DFT results

At the r2SCAN level, Ta<sub>6</sub>S [P-1] (absolute temperature 300 K) shows a frequency ω at which the normalized cumulative κ<sub>L</sub> of 100 nm grains reaches 50% of 67 cm^-1 and a frequency ω at which the normalized cumulative κ<sub>L</sub> of 100 nm grains reaches 90% of 161 cm^-1.
At the r2SCAN+rVV10 level, Ba<sub>2</sub>Cu<sub>2</sub>ZrSe<sub>5</sub> [C2/m] (absolute temperature 300 K) shows a frequency ω at which the normalized cumulative κ<sub>L</sub> of 100 nm grains reaches 50% of 47 cm^-1 and a frequency ω at which the normalized cumulative κ<sub>L</sub> of 100 nm grains reaches 90% of 100 cm^-1.
According to r2SCAN, BaCeN<sub>2</sub> [P6<sub>3</sub>/mmc] (absolute temperature 300 K) has a frequency ω at which the normalized cumulative κ<sub>L</sub> of 100 nm grains reaches 50% of 81 cm^-1 and a frequency ω at which the normalized cumulative κ<sub>L</sub> of 100 nm grains reaches 90% of 245 cm^-1.
At the r2SCAN+U level, FeRuO<sub>4</sub> [P2<sub>1</sub>/c] (absolute temperature 600 K) shows a frequency ω at which the normalized cumulative κ<sub>L</sub> of 100 nm grains reaches 50% of 107 cm^-1 and a frequency ω at which the normalized cumulative κ<sub>L</sub> of 100 nm grains reaches 90% of 240 cm^-1.
According to r2SCAN, Li2ZrF6 [P-31m] (at 300 K) has a frequency ω at which the normalized cumulative κ<sub>L</sub> of 100 nm grains reaches 50% of 100 cm^-1 and a frequency ω at which the normalized cumulative κ<sub>L</sub> of 100 nm grains reaches 90% of 249 cm^-1.
At the r2SCAN level, Ba<sub>2</sub>IrO<sub>5</sub> [Pnma] (absolute temperature 300 K) shows a frequency ω at which the normalized cumulative κ<sub>L</sub> of 100 nm grains reaches 50% of 51 cm^-1 and a frequency ω at which the normalized cumulative κ<sub>L</sub> of 100 nm grains reaches 90% of 214 cm^-1.
According to r2SCAN, itsiite (Ba<sub>2</sub>CaSi<sub>4</sub>B<sub>2</sub>O<sub>14</sub>) (absolute temperature 600 K) has a frequency ω at which the normalized cumulative κ<sub>L</sub> of 100 nm grains reaches 50% of 80 cm^-1 and a frequency ω at which the normalized cumulative κ<sub>L</sub> of 100 nm grains reaches 90% of 562 cm^-1.
According to r2SCAN, CaZn<sub>7</sub>O<sub>8</sub> [P3m1] (absolute temperature 300 K) has a frequency ω at which the normalized cumulative κ<sub>L</sub> of 100 nm grains reaches 50% of 96 cm^-1 and a frequency ω at which the normalized cumulative κ<sub>L</sub> of 100 nm grains reaches 90% of 175 cm^-1.
At the r2SCAN level, LaSbO<sub>4</sub> [C2/c] (absolute temperature 600 K) shows a frequency ω at which the normalized cumulative κ<sub>L</sub> of 100 nm grains reaches 50% of 78 cm^-1 and a frequency ω at which the normalized cumulative κ<sub>L</sub> of 100 nm grains reaches 90% of 346 cm^-1.
At the r2SCAN level, L10 MnPd (absolute temperature 600 K) shows a frequency ω at which the normalized cumulative κ<sub>L</sub> of 100 nm grains reaches 50% of 112 cm^-1 and a frequency ω at which the normalized cumulative κ<sub>L</sub> of 100 nm grains reaches 90% of 181 cm^-1.
According to r2SCAN, AgCoCr<sub>4</sub>Se<sub>8</sub> [F-43m] (absolute temperature 600 K) has a frequency ω at which the normalized cumulative κ<sub>L</sub> of 100 nm grains reaches 50% of 44 cm^-1 and a frequency ω at which the normalized cumulative κ<sub>L</sub> of 100 nm grains reaches 90% of 118 cm^-1.
At the r2SCAN level, β-ZnB4O7 (T = 300 K) shows a frequency ω at which the normalized cumulative κ<sub>L</sub> of 100 nm grains reaches 50% of 140 cm^-1 and a frequency ω at which the normalized cumulative κ<sub>L</sub> of 100 nm grains reaches 90% of 495 cm^-1.